Task: estimate the r2SCAN ΔSCF result for Sb on Ga's site in InGaZnO4 (P2/m) (Ga and Zn ordered in rows, charge +2, atom: Zn with 5 O at 1.93 to 2.46 Å, 3.3 Å from the defect) (remark: such values missed their lab check, which had only other elements).
Answer: Zn 2p binding energy shift with respect to the pristine bulk 1.01 eV, Zn 2p BE shift due to initial-state effects, relative to the perfect lattice 1.04 eV and final-state relaxation contribution to the Zn 2p BE shift from the perfect-lattice value -0.03 eV

Q: What does PBEsol ΔSCF on r2SCAN geometries give for Ag on Zn's site next to a vacancy of O in wurtzite ZnO (P63mc) (charge +1, atom: Zn with 3 O at 1.89 to 1.91 Å, 2.3 Å from the defect) (remark: such values missed their lab check, which had only other elements)?
A: The Zn 2p binding energy shift with respect to the pristine bulk is 1.08 eV.

Task: estimate the r2SCAN ΔSCF result for a Zn atom (neighbours O at 1.85, 1.90 and 2.04 Å; nearest metal Ga at 3.15 Å; 1.81 Å from the defect) at an O vacancy (charge +2; the missing O was bonded to 2 In, 1 Ga and 1 Zn; nearest metals Zn at 1.8 Å, Ga at 2.5 Å, In at 2.6 Å, In at 2.7 Å and Zn at 3.5 Å) in amorphous phase of In-Ga-Zn-O with 4:2:3 cation stoichiometry (remark: not checked against measurements; a learned potential made the glass; the structure isn't a minimum in HSE06; without the cell's charged background, about 0.2 eV higher per unit of positive charge).
Answer: Zn 2p BE shift vs. mean Zn BE of the defect-free film 0.66 eV

Q: What does LAK ΔSCF on r2SCAN geometries give for a Zn atom (neighbours O at 1.93, 1.96, 2.00 and 2.02 Å; nearest metal Zn at 2.92 Å; 3.73 Å from the defect) at interstitial H (charge +1; as a hydroxyl; nearest metals Zn at 2.2 Å, Zn at 2.4 Å, Zn at 2.5 Å, Ga at 2.5 Å and In at 2.7 Å) in amorphous phase of In-Ga-Zn-O with 1:1:2 cation stoichiometry (remark: not checked against measurements; a learned potential made the glass; without the cell's charged background, about 0.2 eV higher per unit of positive charge)?
A: The Zn 2p BE shift vs. mean Zn BE of the defect-free film is 0.58 eV.

Q: What does LAK ΔSCF on r2SCAN geometries give for a Zn atom (with a share of the trapped electrons; neighbours O at 1.92 and 1.95 Å; nearest metal Ga at 2.45 Å; 1.55 Å from the defect) at an O vacancy (charge 0; the missing O was bonded to 1 In, 1 Ga and 1 Zn; nearest metals Zn at 1.5 Å, Ga at 1.7 Å, In at 2.1 Å, Ga at 2.9 Å and Zn at 3.5 Å) in amorphous phase of In-Ga-Zn-O with 2:1:1 cation stoichiometry (remark: not checked against measurements; a learned potential made the glass)?
A: The Zn 2p BE shift vs. mean Zn BE of the defect-free film is 0.48 eV.